r²SCAN on HSE06 geometries gives Ca on Al's site next to Sc on Al's site in wurtzite AlN (P63mc) (charge +1, spin 1, about Cs symmetry, nucleus: Al with 4 N at 1.85 to 1.94 Å, 1.94 Å from the atom with the most spin, mean of 2 alike) a quadrupole coupling eQVzz/h of ²⁷Al of 8.79 MHz and a net spin on the atom (in its Voronoi cell) of -0.003 electrons.
HSE06 predicts that the Si-vacancy pair (Si(Al)–v(O)) in θ-alumina (C2/m) (charge 0, spin 1/2, on the Al site with 4 O at a mean 1.77 Å and the O site with 3 Al at a mean 1.79 Å, about C1 symmetry, nucleus: Al with 5 O at 1.87 to 2.04 Å, with the most spin) has a quadrupole coupling eQVzz/h of ²⁷Al of 3.48 MHz, a field-gradient asymmetry η of 0.67, a net spin on the atom (in its Voronoi cell) of 0.289 electrons, a net s spin on the atom (in its PAW sphere) of 0.057 electrons, a net p spin on the atom (in its PAW sphere) of 0.053 electrons and a net d spin on the atom (in its PAW sphere) of 0.012 electrons.